## K$_2$Ga$_2$IBr$_5$ in P1
LDA results
formation energy: -1.38 eV/atom

## Mg$_4$Mo$_3$WN$_8$ in Imm2
PBEsol results
hole mass (harmonic mean over directions): 0.400 m_e

## NiPtCu3 in Imm2
rMS-RPBEl results
remark: doubtful: it includes the strain energy of another functional's geometry
formation energy: -0.05 eV/atom

## Sc$_4$In$_4$Te$_7$Se in R3m
r2SCANh results
theoretical smallest direct gap: 0.775 eV

## PI5 in P4/nmm, at 8 GPa
r2SCAN+D3(BJ) results
change in volume: -22.92 %

## Ti$_2$Ru$_4$Ni$_2$B in I4/mmm
RPA@r2SCAN results
remark: doubtful: it includes the strain energy of another functional's geometry
formation energy: -0.38 eV/atom

## MoCo3Pt2Ni2 in P-4m2, at 4 GPa
r2SCAN results
magnetic moment: 0.68 μB/atom

## C9H6FNO3S in P-1
r2SCAN+D3(BJ) results
formation energy: -0.29 eV/atom

## InB$_5$P$_3$As$_3$ in Cm, +1.5% shear strain between [100] and [010]
GFN1-xTB (tight binding) results
remark: doubtful: it relaxed to a cell whose proportions differ from the given one's by over 8%
density of states within about 0.4 eV of the Fermi level: 0.219 states/eV per atom
energy relative to the unstrained cell: 0.662 meV/atom
shear stress: 0.958 GPa

## Re$_3$FeCo$_4$ in I4/mmm
PBEsol+SOC results
remark: doubtful
magnetic moment: 0.37 μB/atom

## ilmenite CdSnO$_3$, +1.2% uniaxial strain along [1-100]
r2SCAN results
theoretical band gap: 1.76 eV
expt.: unstrained CdSnO3 (ilmenite, R-3): band gap = 3.07 eV

## TaSn$_4$S$_6$Se$_4$ in P3m1
rVV10 results
density of states within about 0.4 eV of the Fermi level: 0.225 states/eV per atom
shear modulus (Hill average): 20.49 GPa
Young's modulus (Hill average): 51.96 GPa
elastic constant C11: 111.6 GPa
elastic constant C12: 33.40 GPa
elastic constant C13: 16.06 GPa

## ScIn3AlN5 in Imm2, +2% biaxial strain in the (001) plane
HSE06 results
longest distance from N to its first shell of neighbours: 2.163 Å
strain normal to the (001) plane: -2.990 %

## GeSi4C7 in Amm2
LDA results
remark: doubtful: it includes the strain energy of another functional's geometry
formation energy: 1.03 eV/atom

## RbKCl$_2$F$_{12}$ in R-3, -1% biaxial strain in the (11-20) plane
vdW-DF2 results
theoretical smallest direct gap: 3.356 eV

## In$_3$VO$_7$ in R3m
HSE06 results
theoretical smallest direct gap: 4.375 eV
hole mass (harmonic mean over directions): 1.944 m_e

## CaCoNi$_3$O$_8$ in R-3m
rev-vdW-DF2 results
density of states within about 0.4 eV of the Fermi level: 0.585 states/eV per atom
spin polarisation near the Fermi level: 30.35 %
largest spin moment on one atom: 0.207 μB

## PbMgSn$_3$Se$_2$Te$_3$ in Amm2, -1% biaxial strain in the (001) plane
PET-OMat-S (machine-learned potential) results
volume: 30.1 Å³/atom

## Ni$_5$TlAs in P4/mmm, on the lattice of Ni5AlAs
r2SCAN results
mean distance to the nearest neighbour: 2.333 Å
mean distance from the Tl site to its 12 nearest neighbours: 2.573 Å

## Ir$_3$PtNi$_2$ in P3m1
PBEsol results
formation energy: 0.10 eV/atom

## C$_{28}$H$_{24}$N$_2$O$_4$S$_4$ in P-1, at 1 GPa
r2SCAN+D3(BJ) results
theoretical band gap: 1.10 eV

## U2Co3Si in P63/mmc
r2SCAN results
magnetic moment: 0.34 μB/atom

## Mg2Ti3O8 in C2/m
SevenNet-l3i5 (machine-learned potential) results
volume: 11.2 Å³/atom

## ε-Ag$_3$Sn in Pmmn, +2% biaxial strain in the (100) plane, other dimensions held
r2SCAN results
density of states within about 0.2 eV of the Fermi level: 0.285 states/eV per atom
energy relative to the unstrained cell: 8.520 meV/atom
mean in-plane stress, positive in tension: 3.342 GPa

## AgSnBi in P-43m
WC results
theoretical band gap: 0.00 eV

## Pb$_4$CaO$_5$ in I4/m
r2SCAN results
formation energy: -1.59 eV/atom

## LaCu$_5$ in F-43m
SevenNet-0 (machine-learned potential) results
volume: 15.6 Å³/atom

## CoRu$_5$Sn$_6$ in C2/m
PBEsol results
volume: 18.9 Å³/atom

## Cs$_2$PtBi$_2$ in Cmcm
HSE06 results
theoretical smallest direct gap: 1.118 eV

## B$_4$P$_3$As in R3m
TASK results
hole mass (harmonic mean over directions): 0.228 m_e

## In$_3$Ga$_4$Sb$_4$As$_3$ in R3m
SevenNet-l3i5 (machine-learned potential) results
shear modulus (Hill average): 17.08 GPa
Young's modulus (Hill average): 44.67 GPa
elastic constant C11: 61.58 GPa
elastic constant C12: 26.15 GPa
elastic constant C13: 25.51 GPa
elastic constant C33: 71.22 GPa

## MgZrIrAl in F-43m
MACE-MPA-0 (machine-learned potential) results
formation energy: -0.60 eV/atom